Computed values

HISS gives interstitial H near the interface of Si₃N₄ on the polar faces of Al₀.₂₅Ga₀.₇₅N (0.1 Å into the amorphous Si3N4 from interface 2, the N face, (000-1), of Al0.25Ga0.75N against Si3N4, bonded to 1 N at charge +1, bonded to 1 Si at charge -1) (remark: one site in one model; a metastable level in HSE06; includes a wider rearrangement of the stack; the H stays a proton, with its electrons on the stack's own atoms; its depth differs with its charge; the same calculation in HSE06 missed its lab check) a (0/-1) charge transition level above the VBM of Al₀.₂₅Ga₀.₇₅N of 2.25 eV.
PBEsol ΔSCF on HSE06 geometries gives an N atom (bonded to 4 Ga at 1.93 to 1.97 Å; 3.2 Å from the defect's centre; 6.2 Å into the GaN from the interface at the N face (000-1) of GaN) at an N vacancy (charge +1; 6.2 Å into the GaN from the interface at the N face (000-1) of GaN) in a stack of pseudomorphic Al₀.₂₅Ga₀.₇₅N layer on a GaN(0001) substrate (remark: atoms' shifts narrowly missed their lab check; one small model of the interface; the alloy is an ordered stand-in) a N 1s BE shift vs. the same atom without the defect of 0.36 eV, an initial-state part of the defect-induced N 1s BE shift (same atom, with vs. without the defect) of 0.45 eV and a N 1s chemical shift due to final-state effects, relative to the same atom in the defect-free system of -0.09 eV.
harmonic transition-state theory on r2SCAN+rVV10//rev-vdW-DF2 gives Hf(NH₃)Cl₃* → Hf(HCl)(NH₂)Cl₂* on Hf/N-terminated HfN(100) (remark: the same calculation in rev-vdW-DF2 missed its lab check on barriers) a 200 °C forward rate constant, log10(k/s⁻¹) of -4.0, a 300 °C forward rate constant, log10(k/s⁻¹) of -1.1, a 400 °C forward rate constant, log10(k/s⁻¹) of 1.0 and a log10 k_r (s⁻¹) for the reverse reaction at 300 °C of 12.0.
HSE06 predicts that vanadium (V, which isn't a vacancy) on Ga's site in zinc-blende GaAs in F-43m (charge 0, spin 1, about Td symmetry, nucleus: As with 3 Ga at 2.45 to 2.46 Å and 1 V at 2.47 Å, 2.47 Å from the atom with the most spin, mean of 4 alike) has a ⁷⁵As nuclear quadrupole coupling constant of -79.4 MHz, an asymmetry of the EFG tensor of 0.00, a N↑ − N↓ in the atom's Voronoi cell of -0.052 electrons, a spin-up minus spin-down s occupation in the atom's PAW sphere of -0.006 electrons, a p contribution to the site's PAW-sphere spin magnetisation of -0.043 electrons and an integrated d spin density inside the atomic PAW sphere of 0.005 electrons.
DD-PBE0 on HSE06 geometries gives aluminum-site palladium (PdAl) in sapphire (Al₂O₃) (charge -1, spin 1, about C3 symmetry, nucleus: O with 4 Al at 1.82 to 2.01 Å, 4.22 Å from the atom with the most spin, mean of 3 alike) an isotropic hyperfine interaction with the oxygen-17 nucleus of -1.90 MHz, an anisotropic ¹⁷O hyperfine coupling constant b (A∥ = a + 2b) of -0.43 MHz and a N↑ − N↓ in the atom's Voronoi cell of 0.004 electrons.
r2SCAN predicts that an O atom (bonded to 4 In; 3.29 Å from the defect) at an O vacancy (charge +2; the missing O was bonded to 3 In and 1 Zn; nearest metals Zn at 1.3 Å, In at 2.3 Å, In at 2.4 Å, In at 2.9 Å and Zn at 3.2 Å) in amorphous In-Zn oxide (In:Zn = 5:1) (remark: such values missed their lab check; a learned potential made the glass; includes a lasting rearrangement of the glass) has a NQCC C_Q for ¹⁷O of -1.82 MHz and an asymmetry η_Q of the quadrupole coupling tensor of 0.48.
HISS gives the fluorine-aluminum pair (Fᵢ–Al_Ga) in InGaZnO₄ in P2/m (with its cations ordered, net spin 3 μB at charge +2 and 2 μB at charge +1) (remark: the same atoms are lower as another defect; from an extrapolated curve; such barriers missed their lab check, and real ones can be far lower) a classical activation energy for electron capture at charge +2, from the CC diagram of 0.64 eV, a nonradiative electron capture barrier in the Marcus approximation, charge state +2 before capture of 0.75 eV and a non-radiative hole-capture barrier by Marcus theory, starting from charge state +1 of 0.14 eV.
r2SCAN predicts that an added Cd atom in TiSi2 in Cmcm (having taken the site of one Si, which it pushed off) has a μ(Cd) of 0 Bohr magnetons, a V_rel of 28.3 Å³, a nearest Cd–Si separation of 2.50 angstrom and a nearest Cd–Ti separation of 2.75 angstrom.